Simulation summary

Crystal & Symmetry & System & Method & Remark & Result \\
\hline
PdPtGeSi & Pc & 2 + 2 superlattice & MACE-MPA-0 (machine-learned potential) & - & bulk modulus 143 GPa \\
tetragonal PbSn & P4/nmm, no. 129 & 2 + 2 superlattice & GGA-PBE & doubtful: the k-mesh, or the interpolation on it, may be too coarse & density of states within about 0.4 eV of the Fermi level 0.498 states/eV per atom \\
orthorhombic ordered Hf₀.₅Zr₀.₅Ge₀.₅Si₀.₅S & Pmm2, no. 25 & 1 + 1 superlattice & PET-OMat-S (machine-learned potential) & - & volume 17.3 Å³ per atom \\
monoclinic ordered W₀.₅Mo₀.₅PSb₀.₅As₀.₅ & Cm, no. 8 & 1 + 1 superlattice & r²SCAN & - & volume 17.1 Å³ per atom \\
Sc4AlGaN6 & P4/nmm & 2 + 2 superlattice & GGA-PBEsol & - & energy of formation -1.57 eV per atom \\
ZrSSe & - & two-dimensional (2D) nanosheet & DFT-LDA & - & theoretical smallest direct gap 1.133 eV \\
CsSnCl2Br & P4/mmm & - & PET-OMat-S (machine-learned potential) & - & energy of formation -1.54 eV per atom \\
hexagonal Au₃Ag₃Li₂ & P-6m2, no. 187 & 1 + 1 superlattice & GGA-PBEsol & - & energy of formation -0.26 eV per atom \\